Task: estimate the PBEsol ΔSCF on r²SCAN+rVV10 geometries result for an F atom (bonded to C of the surface) of reacted ClF3 (split into ClF (with no bond to the surface), CH3F (with CH3 from the slab, with no bond to the surface) and F (on Si)) on amorphous SiO2 with 4.1 Si-CH3 per nm² (coverage 0.69 per nm²) (remark: not checked against measurements; one small patch, and a learned potential made the glass; other products may be lower).
Answer: E_B(F 1s) minus mean E_B of the 3 F bonded to Cl in gaseous ClF₃ -1.96 eV

Q: What does r²SCAN ΔSCF on r²SCAN+rVV10 geometries give for an F atom (in F5W; bonded to W; F-W 1.83 Å; one of 3 alike) of the adsorbed product of the step WF6 → WF5* + F* on bare GaN(10-10) (coverage 1.01 per nm²) (remark: not checked against measurements; the product may have lower forms; less sure, as electrons probably drifted into a level that the hole pulls down)?
A: The ΔBE(F 1s) vs. F bonded to W in WF₆(g) is -2.94 eV and the final-state effect on the F 1s core-electron binding energy shift from F bonded to W in gaseous WF₆ is -1.98 eV.

Task: estimate the r²SCAN ΔSCF on r²SCAN+rVV10 geometries result for an F atom (no bond to the surface; accepting 2 H bonds from N) of reacted ClF3 (split into ClF2 (with no bond to the surface) and F (on H)) on AlN(0001) with 75% NH₂ and 25% NH₃ on the top-layer Al sites (coverage 1.00 per nm²) (remark: not checked against measurements; the slab has an unscreened polarization field; other products may be lower).
Answer: E_B(F 1s) minus mean E_B of the 3 F bonded to Cl in gaseous ClF₃ -6.35 eV, F 1s initial-state CLS relative to the F bonded to Cl in the free ClF₃ molecule, mean of 3 such atoms -4.74 eV and CLS_FS of F 1s with respect to F bonded to Cl in gaseous ClF₃, a mean over 3 such atoms -1.61 eV

Q: What does PBEsol ΔSCF on r²SCAN+rVV10 geometries give for an F atom (bonded to C; one of 3 alike) of intact adsorbed CF3I on adsorbate-free Cu (111) facet (coverage 1.14 per nm²) (remark: not checked against measurements; a charge-transfer final state, so the main line may lie higher)?
A: The F 1s BE shift (after adding the work function of the surface without adsorbates, reference: F attached to C in CF₃I vapor) is -2.06 eV.